Computed values

crystal  symmetry  system  method  result
ordered Cd0.6Hg0.4Se  #119  uniaxial strain ε = +2% along [100]  DFT (PBEsol)  volume 28.6 Å³/atom
BiSb3STe5  #160  -  rVV10  theoretical smallest direct gap 0.218 eV
ordered In0.2Al0.8Sb  #82  -  DFT-LDA  volume 29.3 Å³/atom
V2In  I4/mmm  -  optB88-vdW  density of states within about 0.2 eV of the Fermi level 0.740 states/eV per atom; mean Fermi velocity 3.358 10⁵ m/s
PtTe5  Cmmm  at 3 GPa  rVV10  density of states within about 0.2 eV of the Fermi level 0.373 states/eV per atom
Ta4N2PAs  #187  lattice fixed to that of V4N2PAs  r2SCAN meta-GGA  density of states within about 0.2 eV of the Fermi level 0.438 states/eV per atom
hexagonal WC  P-6m2  +6.75% shear strain between [0001] and [11-20]  vdW-DF3-opt2  density of states within about 0.2 eV of the Fermi level 0.162 states/eV per atom; mean Fermi velocity 5.218 10⁵ m/s; energy relative to the unstrained cell 45.60 meV/atom; shear stress 20.44 GPa
ZrRuFeSn  #216  uniaxial strain ε = +1.6% along [110]  r2SCAN meta-GGA  lowest optical phonon at the zone centre (negative if imaginary) 184.5 cm⁻¹
BaPbS2  Pm  on the lattice of BaSnS2  vdW-DF3-opt2  theoretical band gap 1.32 eV
Ti2Si  #71  lattice fixed to that of Ti2Ga  mBEEF  density of states within about 0.2 eV of the Fermi level 0.756 states/eV per atom; mean Fermi velocity 3.302 10⁵ m/s
Au7Si  Fm-3m  -  DFT (PBEsol)  bulk modulus 163 GPa
CoNiZn2  P4/mmm  -  r2SCAN meta-GGA  density of states within about 0.2 eV of the Fermi level 0.574 states/eV per atom; mean Fermi velocity 3.191 10⁵ m/s; Drude plasma energy (mean over directions) 4.506 eV; Drude plasma energy (in the basal plane) 4.646 eV; Drude plasma energy (along c) 4.211 eV; resistivity times mean free path, ρλ (mean over directions) 11.94 10⁻¹⁶ Ω m²